{"formula": "MnSn", "sg": "P4/nmm, No. 129", "xc": "r2SCAN meta-GGA", "formation energy from the elements [eV per atom]": 0.1}
{"formula": "Lu2NiRhO6", "sg": "P21/c", "xc": "HSE06 hybrid DFT", "formation energy from the elements [eV per atom]": -2.4}
{"formula": "AgMnAs2O7", "sg": "C2, No. 5", "xc": "HSE06 hybrid DFT", "net spin moment [μ_B/atom]": 0.0}
{"formula": "Cs2AgAlF6", "sg": "Fm-3m, No. 225", "xc": "r2SCAN meta-GGA", "shear modulus of elasticity [GPa]": 14, "Young modulus [GPa]": 38}
{"formula": "LaMg2Bi2", "sg": "P-3m1, No. 164", "xc": "r2SCAN meta-GGA", "formation energy from the elements [eV per atom]": -0.7}
{"formula": "Mg2NiH4 (dimagnesium nickel tetrahydride)", "sg": "Imm2, No. 44", "xc": "r2SCAN meta-GGA", "remark": "the crystal is unstable", "decomposition energy per H2 released [eV per molecule]": 0.72}
{"formula": "KSbB2O6", "sg": "Cc", "xc": "r²SCAN, harmonic", "lowest zone-centre optical mode frequency calculated with r2SCAN (negative if imaginary) [1/cm]": 70, "highest Γ-point phonon frequency without LO-TO splitting (r2SCAN) [1/cm]": 1413, "lowest r2SCAN phonon frequency at zone-boundary points q = G/2 (negative if imaginary) [1/cm]": 28, "most negative vibrational frequency with the r2SCAN meta-GGA (0 if all frequencies are real) [1/cm]": 0, "phonon cutoff frequency from r2SCAN [1/cm]": 1507, "⟨ω_ph⟩ (r2SCAN) [1/cm]": 526}
{"formula": "K2BaMnV2O8(11-20)", "sg": "P-3m1, No. 164", "xc": "r2SCAN meta-GGA", "ionisation energy [eV]": 5.0}
{"formula": "LiC3H2N7·H2O", "sg": "P-1, No. 2", "xc": "the RPA on formation and cohesion (on r²SCAN's orbitals)", "RPA atomization energy per atom [eV per atom]": 4.34, "ΔE_f^RPA [eV per atom]": -0.09}
{"formula": "FeZrF6", "sg": "P-1", "xc": "r²SCAN+U", "shear modulus of elasticity [GPa]": 14, "Young modulus [GPa]": 27}
{"formula": "CoMn2O4 (cobalt manganite)", "sg": "I4_1/amd, No. 141", "xc": "the RPA on the spins' coupling (on r²SCAN+U's orbitals)", "energy of antiparallel relative to parallel spins in the random phase approximation [meV per magnetic atom]": -60}
{"formula": "NiAs-type chromium monoselenide(10-10)", "xc": "r2SCAN meta-GGA", "workfunction [eV]": 4.8}
{"formula": "Ta5Mn3", "sg": "P4/mmm", "xc": "r2SCAN meta-GGA", "shear modulus of elasticity [GPa]": 115, "Young modulus [GPa]": 298}
{"formula": "AgAsSe", "sg": "Pbcn, No. 60", "xc": "r2SCAN meta-GGA", "volumetric mass density [g/cm³]": 5.70, "decomposition energy (negative if stable) [meV/atom]": 22, "cohesive energy [eV per atom]": 2.85}
{"formula": "CdAl4Sb4S", "sg": "R3m", "xc": "r²SCAN+rVV10", "bulk modulus [GPa]": 57}
{"formula": "InSiSe3", "sg": "P-31m, No. 162", "xc": "r2SCAN meta-GGA", "calculated energy gap [eV]": 1.4}
{"formula": "tetragonal strontium nickel tungstate", "xc": "r²SCAN+U", "net spin moment [μ_B/atom]": 0.0}
{"formula": "CoAlGe", "sg": "Pnma, No. 62", "xc": "r2SCAN meta-GGA", "V/N [A^3/atom]": 14}
{"formula": "NaFeAlH6", "sg": "P312, No. 149", "xc": "r2SCAN meta-GGA", "bulk modulus [GPa]": 52}
{"formula": "HfCuSi2", "sg": "P4/nmm", "case": "(102) surface", "xc": "r2SCAN meta-GGA", "surface energy per unit area [J/m2]": 1.8}
{"formula": "MgTiF6 (magnesium fluorotitanate)", "sg": "R-3, No. 148", "xc": "SCAN", "formation energy from the elements [eV per atom]": -3.8}
{"formula": "K2AuP(310)", "sg": "Cmcm, No. 63", "xc": "r²SCAN+rVV10", "surface energy per unit area [J/m2]": 0.6}
{"formula": "LiZnBO3", "sg": "Cc, No. 9", "xc": "r2SCAN meta-GGA", "shear modulus of elasticity [GPa]": 44, "Young modulus [GPa]": 114}
{"formula": "VCoSi", "sg": "Pnma, No. 62", "xc": "the RPA on formation and cohesion (on r²SCAN's orbitals)", "remark": "from ferromagnetic hcp Co", "ΔE_f^RPA [eV per atom]": -0.50}
{"formula": "Ti6MoCo5", "sg": "P4/mmm, No. 123", "xc": "r2SCAN meta-GGA", "V/N [A^3/atom]": 14}
{"formula": "Ra4Hf3O10(001)", "sg": "I4/mmm, No. 139", "xc": "r2SCAN meta-GGA", "surface energy per unit area [J/m2]": 0.4}
{"formula": "Ti2TcHg", "sg": "P4/mmm, No. 123", "xc": "r2SCAN meta-GGA", "V/N [A^3/atom]": 17}
{"formula": "V9Te8", "sg": "P1, No. 1", "xc": "r²SCAN+rVV10", "formation energy from the elements [eV per atom]": -0.5}
{"formula": "Ti3Nb2C4", "sg": "C2/m, No. 12", "xc": "r2SCAN meta-GGA", "calculated energy gap [eV]": 0.0}
{"formula": "C14 FeBe2", "sg": "P6_3/mmc, No. 194", "xc": "r2SCAN meta-GGA", "volumetric mass density [g/cm³]": 4.74, "decomposition energy (negative if stable) [meV/atom]": -88, "cohesive energy [eV per atom]": 4.32, "DOS at E_F [per eV per atom]": 0.27, "lab value": "density 4.632 g/cm³ (X-ray density)"}
{"formula": "Nb4FeP(112)", "sg": "I422, No. 97", "xc": "r2SCAN meta-GGA", "surface energy per unit area [J/m2]": 2.5}
{"formula": "Sc3Au5(112)", "sg": "P4/mmm, No. 123", "xc": "r2SCAN meta-GGA", "surface energy per unit area [J/m2]": 1.4}